Simulation summary

We ran rev-vdW-DF2 on cyclo[CCHCHCHCH] adsorbed on Al/Ir-terminated IrAl(110) precovered with 4.9 AlCl per nm² (lateral cell area: 1.02 nm²) (remark: the layer rearranges into a higher form than its reference, and a lower one may exist) and found that its net QTAIM charge on the adsorbate is -0.73 e, its adsorption-induced work function shift Δφ is -0.26 eV and its highest unscaled harmonic adsorbate frequency ω_max is 3134 cm⁻¹. When the HNMe2 + clean GaSb(110) adsorption system (0.63 intact molecules per nm²) is calculated with r2SCAN+rVV10, the net atoms-in-molecules (Bader) charge on the adsorbate is 0.08 e and the adsorption-induced change in vacuum level, ΔE_vac is -0.56 eV. When Ta(CH3)3Cl2 on the Si-terminated (10-12) surface of TaSi2 precovered with 13.8 H/nm² (lateral cell area: 1.53 nm²) is calculated with rev-vdW-DF2, the net QTAIM charge on the adsorbate is -0.03 e, the adsorption-induced work function shift Δφ is -0.02 eV and the highest unscaled harmonic adsorbate frequency ω_max is 3034 cm⁻¹. When octafluorocyclobutane adsorbed on bare monoclinic HfO2(001) (0.95 intact molecules per nm²) is calculated with r2SCAN+rVV10 (remark: the surface is metastable, as it has a lower form; a bond of the surface opens), the net atoms-in-molecules (Bader) charge on the adsorbate is -0.02 e and the adsorption-induced change in vacuum level, ΔE_vac is -0.68 eV. When CH3CH2OH* on Cl-precovered Mo(110), 8.0 Cl nm⁻² (lateral cell area: 1.12 nm²) is calculated with rev-vdW-DF2, the net QTAIM charge on the adsorbate is 0.03 e, the adsorption-induced work function shift Δφ is -0.33 eV and the highest unscaled harmonic adsorbate frequency ω_max is 3055 cm⁻¹. We ran rev-vdW-DF2 on Pt(CO) adsorbed on Pt(111) and found that its net QTAIM charge on the adsorbate is 0.08 e, its adsorbate-induced work function change, one adsorbate per 1.29 nm² is -0.11 eV and its highest unscaled harmonic adsorbate frequency ω_max is 2024 cm⁻¹. We ran rev-vdW-DF2 on Ni(CH3CH(CH3)NC(CH3)NC(CH3)CH3) adsorbed on Al-terminated NiAl(100) and found that its net QTAIM charge on the adsorbate is -2.75 e, its adsorbate-induced work function change, one adsorbate per 1.49 nm² is -0.65 eV and its highest unscaled harmonic adsorbate frequency ω_max is 3137 cm⁻¹. We ran rev-vdW-DF2 on AlH3(N(CH3)3) on F-precovered Ru(0001), 11.8 F per nm² (lateral cell area: 1.02 nm²) (remark: an adsorbed state may be short-lived; it may split as it lands) and found that its net QTAIM charge on the adsorbate is 1.17 e, its adsorption-induced work function shift Δφ is -1.98 eV and its highest unscaled harmonic adsorbate frequency ω_max is 3053 cm⁻¹. We ran r2SCAN+rVV10 on H2 on the clean rutile TiO2(110) surface (0.87 intact molecules per nm²) and found that its net atoms-in-molecules (Bader) charge on the adsorbate is 0.02 e and its adsorption-induced change in vacuum level, ΔE_vac is -0.12 eV. When Si2Cl6/CH2CHCH2-covered δ-Ni2Si(100) (b < a < c, Ni-terminated, 1.9 CH2CHCH2/nm²) (lateral cell area: 1.05 nm²) is calculated with rev-vdW-DF2, the net QTAIM charge on the adsorbate is -0.09 e, the adsorption-induced work function shift Δφ is -0.41 eV and the highest unscaled harmonic adsorbate frequency ω_max is 583 cm⁻¹. We ran rev-vdW-DF2 on SiH3CH3 adsorbed on Si-terminated tetragonal WSi2(112) precovered with 14.5 Si per nm² (1.24 nm² cell) (remark: the surface itself rearranges; the layer rearranges into a lower form than its reference; an adsorbed state may be short-lived; the search may have missed a lower arrangement of the layer) and found that its net QTAIM charge on the adsorbate is -0.03 e, its adsorption-induced work function shift Δφ is -0.05 eV and its highest unscaled harmonic adsorbate frequency ω_max is 3018 cm⁻¹. We ran r2SCAN+rVV10 on GaMe3 adsorbed on bare β-Si3N4(10-10) (0.76 intact molecules per nm²) (remark: partly dissociated, with a bond stretched by over 18%; at best metastable, as a reacted form is lower in r2SCAN+rVV10) and found that its net atoms-in-molecules (Bader) charge on the adsorbate is 0.09 e and its adsorption-induced change in vacuum level, ΔE_vac is -2.34 eV. We ran rev-vdW-DF2 on atomic I adsorbed on Si-terminated NiSi2(111) precovered with 6.9 I per nm² (1.15 nm² cell) and found that its net QTAIM charge on the adsorbate is -0.38 e, its adsorption-induced work function shift Δφ is -0.07 eV and its highest unscaled harmonic adsorbate frequency ω_max is 128 cm⁻¹. When CH3CNC(CH2)CH2 adsorbed on Co/Si-terminated CoSi2(110) is calculated with rev-vdW-DF2 (remark: the surface itself rearranges), the net QTAIM charge on the adsorbate is -2.27 e, the adsorbate-induced work function change, one adsorbate per 1.21 nm² is -0.62 eV and the highest unscaled harmonic adsorbate frequency ω_max is 3039 cm⁻¹. When SiH3 adsorbed on the (211) face of iridium with an existing adlayer of 1.6 acac/nm² (1.82 nm² cell, acac: acetylacetonate) is calculated with rev-vdW-DF2 (remark: a bond is so stretched that an adsorbate may be little more than its pieces; the layer rearranges into a higher form than its reference, and a lower one may exist; an adsorbed state may be short-lived; the layer has a lower arrangement that the search missed; the search may have missed a lower arrangement of the layer), the net QTAIM charge on the adsorbate is 0.55 e, the adsorption-induced work function shift Δφ is -0.16 eV and the highest unscaled harmonic adsorbate frequency ω_max is 2120 cm⁻¹. When CHC adsorbed on Ni/Si-terminated NiSi(111) precovered with 13.0 O per nm² (1.16 nm² cell) is calculated with rev-vdW-DF2 (remark: the surface itself rearranges; the layer rearranges into a lower form than its reference; the layer has a lower arrangement that the search missed; may include a further rebuilding of the surface), the net QTAIM charge on the adsorbate is -2.27 e, the adsorption-induced work function shift Δφ is -0.05 eV and the highest unscaled harmonic adsorbate frequency ω_max is 2826 cm⁻¹.